DFT results

## orthorhombic Pd2In [Pnma], r2SCAN structure, axes b < a < c
r2SCAN with spin–orbit coupling + Boltzmann transport with a constant mean free path results
remark: the same calculation in r2SCAN missed its lab check; the mean Hall coefficient's sign depends on the scattering that is assumed; so anisotropic that a polycrystal's value can lie far from the mean
low-field Hall coefficient R_0 for H ∥ a at T = 295 K: 0.876 ×10⁻¹⁰ m³/C
ordinary low-field Hall coefficient R_H for B ∥ b at 295 K (negative for electrons): -2.89 ×10⁻¹⁰ m³/C
ordinary Hall coefficient R_0 in the low-field limit (T = 295 K, H ∥ c, negative for electrons): 1.61 ×10⁻¹⁰ m³/C
orientation-averaged normal Hall coefficient at 295 K (low field, negative for n-type conduction): -0.135 ×10⁻¹⁰ m³/C

## hydrogenated silicon nitride glass (SiN:H, H atomic fraction 20%) represented by Si44N62H26, reaction Si-N + NH3 → Si-NH2 + H-N of one molecule with one Si-N bond, at the bond with the lowest transition state found
rev-vdW-DF2 on r2SCAN+rVV10 geometries results
remark: barely checked against measurements; the glass is a bond-switching model; probably about 0.2 eV too low, to judge by coupled cluster on molecules
transition-state energy above the molecule's lowest state beside the bond: 0.74 eV

## bare W(110), MoCl5 adsorbed on a full inhibitor layer of trimethylamine (bound by NMe3 → C3H8N* + ½ H2; 3.4 per nm²), 1.48 nm² cell
transition-state theory on r2SCAN+rVV10 results
remark: not checked against measurements; with estimated vibrations
Arrhenius parameter E_a of molecular desorption at 400 °C: 3.67 eV
log10 of the attempt frequency for molecular desorption in s⁻¹ at 400 °C: 18.7
log10(k_des/s⁻¹) for molecular desorption at 250 °C: -16.7
log10(k_des/s⁻¹) for molecular desorption at 400 °C: -8.8
log10(k_des/s⁻¹) for molecular desorption at 550 °C: -3.8

## CH3C(CH2)CH2* → CH3C(CH)CH2* + H* on the Al-terminated Al3Ta(110) surface
harmonic transition-state theory on rev-vdW-DF2 results
remark: this method missed its lab check on barriers; a lower minimum than the products' lies just after the saddle
log10 k_b (s⁻¹ per site, unit coverages) at 300 °C: 11.5

## HfO2/SiO2 on Si0.75Ge0.25(001) strained to Si, Si atom (bonded to 1 O at 1.67 Å, 2 Si at 2.38 to 2.50 Å and 1 Ge at 2.46 Å; 1.3 Å from the defect's centre; 0.2 Å into the Si0.75Ge0.25 from the Si0.75Ge0.25/SiO2 interface at the channel's upper face) at an O vacancy (charge 0; at the Si0.75Ge0.25/SiO2 interface at the channel's upper face) in a stack
r2SCAN ΔSCF on HSE06 geometries results
remark: atoms' shifts narrowly missed their lab check; one small model of the interface; the alloy is an ordered stand-in; the frozen core made Si's shifts 12% too large in test molecules
E_B(Si 2p, with defect) − E_B(Si 2p, same atom without defect): -0.69 eV

## silicon dangling bond with two O back-bonds and one Si back-bond near the SiO2/Si(111) interface, 1.4 Å into the amorphous SiO2 from interface 1, total charge 0, reaction: Si• + NH3 → Si-NH2 + H
hybrid DFT (HSE06) results
remark: one path at one site in one model; the released atom ends up bonded, not free; an end point may not be fully relaxed; more than one step, with one saddle converged; the path dips below its end; not checked against measurements
back-reaction barrier, E_b,rev: 0.96 eV

## clean (0001) surface of ruthenium, tricarbonyl(trimethylenemethane)ruthenium adsorbed on a full inhibitor layer of pyridine (bound by pyridine → pyridine*; 2.5 per nm²), 1.57 nm² cell
transition-state theory on rev-vdW-DF2//r2SCAN+rVV10 results
remark: not checked against measurements; with estimated vibrations
log10(k_des/s⁻¹) for molecular desorption at 150 °C: 12.4

## surface reaction C2H2(ads) + O(ads) → CHC(ads) + OH(ads) on Rh(211)
harmonic transition-state theory on rev-vdW-DF2 results
remark: this method missed its lab check on barriers
lg(k_f/s⁻¹) at 200 °C, site-normalised, unit coverages: 0.9
lg(k_f/s⁻¹) at 300 °C, site-normalised, unit coverages: 3.1
lg(k_f/s⁻¹) at 400 °C, site-normalised, unit coverages: 4.6
log10 k_b (s⁻¹ per site, unit coverages) at 300 °C: -2.0

## O-on-Se substitutional defect in suspended monolayer 2H-WSe2 subjected to 2% equibiaxial tension
rev-vdW-DF2 results
remark: a lower bound, as the guest's own compounds aren't counted; not checked against measurements
formation energy of the neutral defect under W-rich conditions, with μ_O referenced to O2 gas: -2.26 eV
formation energy of the neutral defect under Se-rich conditions, with μ_O referenced to O2 gas: -1.54 eV

## 5-coordinate surface site on α-AlF3(01-12), reaction Al(CH3CN)* + 3 F* → Al vacancy + AlF3(CH3CN)(g) at a top Al atom (originally bonded to 5 F), 1.92 nm² cell
HSE06-D3(BJ)//r2SCAN+rVV10 results
remark: not checked against measurements
E_des of the etch product: 5.67 eV

## tetragonal CoF2 [P4_2/mnm]
optB88-vdW//rev-vdW-DF2 results
remark: not checked against measurements; open d shells are described poorly without a U
harmonic-phonon reaction free energy for formation from solid Co and F2 gas (200 °C, 1 bar): -1.652 eV atom⁻¹
harmonic-phonon reaction free energy for formation from solid Co and F2 gas (300 °C, 1 bar): -1.601 eV atom⁻¹
harmonic-phonon reaction free energy for formation from solid Co and F2 gas (400 °C, 1 bar): -1.551 eV atom⁻¹

## monoclinic (P21/c) HfO2 with Ba on 3.12% of the cation sites and compensating vacancies on 1.56% of the O sites, clamped to the polar phase's (001) plane at -1% biaxial strain, in its own lowest orientation, one quasi-random Hf31BaO63 cell
HSE06 on r2SCAN+rVV10 geometries results
remark: not checked against measurements
energy relative to the polar orthorhombic Pca2_1 film: -40.2 meV per formula unit

## amorphous Si3N4 with 4.3 NH2 and 4.3 NH per nm², reaction N-H* + Mo(NtBu)2(NMe2)2 → N-Mo(NtBu)2(NMe2)* + HNMe2 (Mo(NtBu)2(NMe2)2 = bis(tert-butylimido)bis(dimethylamido)molybdenum) at a full inhibitor layer of acetic acid (bound by AcOH + NH2* → C2H3O2* + NH3; 4.3 per nm²), less one molecule per cell,, 1.16 nm² cell
ωB97M-V//r2SCAN+rVV10 results
remark: not checked against measurements; an unconfirmed saddle; its edge-sharing tetrahedra may be unusually reactive; one patch of a glass that a learned potential made; the slab has a lower form
apparent barrier (transition state vs. separated reactants): 0.30 eV
E_TS − E_IS, with the adsorbed state as initial state (IS): 1.41 eV
TS energy on the inhibited surface relative to that on the uninhibited surface, each at its best site: 0.72 eV

## gaseous C8H7 (SMILES [CH]=Cc1ccccc1)
ωB97M-V//ωB97X-D3(BJ) results
remark: not checked against measurements
adiabatic electron affinity E_ea: 1.27 eV

## gas-phase reaction VOCl3 + NH3 → VOCl2(NH2) + HCl
r2SCAN-D4//PBE0-D3(BJ) results
remark: not checked against measurements; the barrier from the reactants' complex may be much higher
one-step enthalpic barrier at 298 K, measured from the isolated reactants: 62.5 kJ/mol

## H-covered pseudomorphic Si0.5Ge0.5(001)-2×1 with the in-plane lattice of Si, film strain −2.0%, reaction GeH4(g) + H* → GeH3* + H2(g) (exchange with a surface group; the molecule's Ge atom gives one of its own H atoms to the leaving group, and takes the surface's) at a surface Si atom, 2.36 nm² cell
r2SCAN+rVV10 results
remark: not checked against measurements; one random arrangement of the alloy
ΔE_ads before reaction (negative if bound): -0.20 eV
overall reaction energy, from separated reactants to separated products: -0.31 eV
ΔE_rxn from the separated reactants to the adsorbed products, prior to desorption: -0.33 eV
product desorption energy: 0.03 eV

## reaction 2 Ru(chd)(CO)3(g) + 3 SiH3N(CH3)2(g) → Ru2Si3(s) + 2 C6H6(g) + 3 CH3NCH2(g) + 6 CO(g) + 8 H2(g), chd: 1,3-cyclohexadiene
rev-vdW-DF2 results
remark: this method missed its lab check, putting depositions too far uphill
ΔE_elec of reaction: 6.06 eV
ΔG_rxn (200 °C, each gas at 1 bar): -4.10 eV
ΔG_rxn (300 °C, each gas at 1 bar): -5.90 eV
ΔG_rxn (400 °C, each gas at 1 bar): -7.71 eV

## tetragonal ZrO2, O-site C
hybrid DFT (HSE06) results
nearest-neighbour C–O distance, charge state +6: 1.27 Å
magnitude of the C displacement from its lattice site for defect charge +6: 1.86 Å
nearest-neighbour C–Zr distance, charge state -2: 2.06 Å
magnitude of the C displacement from its lattice site for defect charge -2: 0.17 Å

## gas-phase dissociation ZnMe(NHtBu)⁻ → ZnMe⁻ + NHtBu
ωB97M-V//ωB97X-D3(BJ) results
remark: not checked against measurements; the ion is at best metastable
dissociation energy D_0: 2.18 eV

## dissociation of adsorbed BHBr2 into adsorbed BHBr and Br on Mo(111)
harmonic transition-state theory on r2SCAN+rVV10//rev-vdW-DF2 results
remark: the same calculation in rev-vdW-DF2 missed its lab check on barriers; a reactant or product has no intact minimum; further bonds break past the saddle
log10(k_f/s⁻¹) at 200 °C: 12.3
log10(k_f/s⁻¹) at 300 °C: 12.4
log10(k_f/s⁻¹) at 400 °C: 12.5
common logarithm of the reaction probability per molecule striking the surface from the gas at 300 °C: 0.0

## the reaction Co(CO)2* → Co(CO)* + CO* on Al/Co-terminated CoAl(110)
rev-vdW-DF2 results
Co-C bond length in the transition state (breaking bond): 2.86 Å
TS imaginary mode frequency with a frozen slab (absolute value): 91 cm^-1
Bader charge on the adsorbate in the transition state (net): -1.57 e
ZPE correction to the forward barrier: -0.04 eV

## electron-attachment-induced cleavage of vapor-phase NO2 into neutral NO and the atomic oxygen anion
B2GP-PLYP-D3(BJ)//ωB97X-D3(BJ) results
remark: not checked against measurements
thermochemical threshold E_th(0 K): 1.73 eV

## α-Ga2O3, Ga-site Mo
hybrid DFT (HSE06) results
remark: this charge state isn't settled
nearest-neighbour Mo–O distance, charge state 0: 2.06 Å
magnitude of the Mo displacement from its lattice site for defect charge 0: 0.06 Å

## a shorted capacitor of tetragonal (P4mm) PbZr0.5Ti0.5O3 (001) between Al(001) electrodes, 17 cation planes thick, ending in PbO, ordered alloy, fcc Al strained to fit the film, abrupt single-domain model
TASK on r2SCAN+rVV10 geometries results
remark: the same calculation in HSE06 missed its lab check; an electrode reconstructed
electron injection barrier at the electrode from which the polarization points away: 1.41 eV
electron Schottky barrier height with polarization pointing toward the interface: 0.54 eV
hole SBH at the interface on the tail side of the polarization vector: 2.01 eV
E_F − E_V at the interface that the polarisation points towards: 2.88 eV